First-principles data

formula & symmetry & system & method & remark & result \\
\hline
rambergite (MnS) & - & - & r²SCAN & - & magnetization M 0.0 μ_B/atom \\
inverse perovskite Sr3PbN & - & - & r²SCAN & - & mass density 5.54 g/cm3; formation energy with respect to competing phases 6 meV per atom; cohesive energy per atom 3.36 eV atom⁻¹; N(E_F) 0.70 per eV per atom \\
Sr10Sb2Te7 & #166 & - & r²SCAN+rVV10 & - & heat of formation -1.8 eV atom⁻¹ \\
MoAlB MAB phase(010) & #63 & - & r²SCAN & - & DFT-r2SCAN adsorption energy of atomic hydrogen -0.73 eV \\
K2UW2O10(001) & #62 & - & r²SCAN & - & surface energy 0.4 J/m² \\
Ca8Ni15O21(BO5)(O2)7 & #1 & - & r²SCAN+U & the magnetic order is undecided & largest site-resolved magnetic moment 1.17 μB; saturation magnetic polarisation J_s 0.04 T; energy advantage of parallel spin alignment over the best alternative arrangement -11 meV per magnetic atom \\
Mn2Co & I4/mmm & (001) surface & r²SCAN & - & surface energy 1.9 J/m² \\
Mg3Cd2Sc10Zr2Te21Se3 & #156 & NSP calculation & r²SCAN+rVV10 & - & heat of formation -1.3 eV atom⁻¹ \\